Simulation summary

Crystal; Space group; Theory; Remark; Result
salesite CuIO4H; -; r2SCAN+rVV10; -; "elastic constant (C11) 71.2 GPa; elastic constant (C12) 28.1 GPa; elastic constant (C13) 26.9 GPa; elastic constant (C22) 107 GPa; elastic constant (C23) 24.3 GPa; elastic constant (C33) 31.6 GPa"
sodium dysprosium sulfide NaDyS2; R-3m; r²SCAN; -; "elastic constant (C11) 117 GPa; elastic constant (C12) 29.5 GPa; elastic constant (C13) 24.6 GPa; elastic constant (C33) 72.1 GPa; elastic constant (C44) 27.9 GPa; elastic constant (C14) 4.6 GPa"
sodium europium chromium oxide NaEuCr2O8; I-4m2; r²SCAN; -; "elastic constant (C11) 137 GPa; elastic constant (C12) 19.8 GPa; elastic constant (C13) 38.4 GPa; elastic constant (C33) 191 GPa; elastic constant (C44) 29.1 GPa; elastic constant (C66) 6.7 GPa"
AgAlTeSe; Cc; r2SCAN+rVV10; -; "elastic constant (C11) 82.7 GPa; elastic constant (C12) 35.9 GPa; elastic constant (C13) 48.6 GPa; elastic constant (C22) 83.0 GPa; elastic constant (C23) 48.5 GPa; elastic constant (C33) 65.5 GPa"
Eu2PI; R-3m; r2SCAN+rVV10; -; "elastic constant (C11) 72.6 GPa; elastic constant (C12) 16.6 GPa; elastic constant (C13) 22.0 GPa; elastic constant (C33) 55.6 GPa; elastic constant (C44) 30.3 GPa; elastic constant (C14) 11.2 GPa"
intermetallic Y2MgRu; P4/mmm; r²SCAN; -; "elastic constant (C11) 141 GPa; elastic constant (C12) 28.2 GPa; elastic constant (C13) 42.0 GPa; elastic constant (C33) 57.3 GPa; elastic constant (C44) 35.2 GPa; elastic constant (C66) 15.3 GPa"
indium tin selenide In3SnSe6; P2_1/m; r2SCAN+rVV10; elastically unstable; "elastic constant (C44) 16.4 GPa; elastic constant (C55) 16.0 GPa; elastic constant (C66) -4.4 GPa; elastic constant (C15) -5.4 GPa; elastic constant (C25) -0.8 GPa; elastic constant (C35) -9.5 GPa"
tantalum nickel sulfide Ta2NiS6; C2/m; r2SCAN+rVV10; -; "elastic constant (C44) 25.5 GPa; elastic constant (C55) 16.6 GPa; elastic constant (C66) 10.2 GPa; elastic constant (C15) 5.3 GPa; elastic constant (C25) 2.4 GPa; elastic constant (C35) 17.3 GPa"
yttrium zirconium oxide Y2Zr2O7; C2/m; r²SCAN; -; "elastic constant (C44) 12.6 GPa; elastic constant (C55) 47.6 GPa; elastic constant (C66) 39.9 GPa; elastic constant (C15) -15.8 GPa; elastic constant (C25) 31.8 GPa; elastic constant (C35) 4.0 GPa"
As2TeSe2; C2/m; r2SCAN+rVV10; -; "elastic constant (C11) 30.9 GPa; elastic constant (C12) 11.8 GPa; elastic constant (C13) 14.0 GPa; elastic constant (C22) 104 GPa; elastic constant (C23) 22.6 GPa; elastic constant (C33) 41.3 GPa"
Sb8Se3S9; P-1; r2SCAN+rVV10; -; "elastic constant (C45) 0.1 GPa; elastic constant (C46) 0.0 GPa; elastic constant (C56) 0.1 GPa"
YAg2ScS4; P2/m; r²SCAN; elastically unstable; elastic constant (C46) -1.0 GPa
C16H16Cl2N4O6; P-1; r2SCAN+rVV10; -; "elastic constant (C24) -2.9 GPa; elastic constant (C25) 1.4 GPa; elastic constant (C26) -4.0 GPa; elastic constant (C34) -0.7 GPa; elastic constant (C35) -3.7 GPa; elastic constant (C36) -0.5 GPa"
CuSeO3; P2_1/c; r²SCAN; -; elastic constant (C46) 0.0 GPa
Ca5B3O9F; Cm; r²SCAN; -; "elastic constant (C11) 161 GPa; elastic constant (C12) 66.1 GPa; elastic constant (C13) 76.4 GPa; elastic constant (C22) 162 GPa; elastic constant (C23) 55.9 GPa; elastic constant (C33) 147 GPa"
lanthanum yttrium nitride La5YN6; C2/m; r²SCAN; -; elastic constant (C46) -2.6 GPa